Q: What does PBEsol give for Ru2Ag2Co (R3m, no. 160)?
A: The magnetic moment is 0.28 μB per atom.